## Li4Pd3O8 (R-3m)
r2SCAN meta-GGA results
O Bader charge: -1.00 e

## Li$_{4}$MoTc$_{2}$O$_{12}$ (Pnma)
r2SCAN meta-GGA results
O Bader charge: -0.97 e

## spinel dilithium molybdate
r2SCAN meta-GGA results
O Bader charge: -1.13 e

## Li$_{3}$VO$_{4}$ (lithium orthovanadate) (Pmn2$_{1}$)
r2SCAN meta-GGA results
O Bader charge: -1.24 e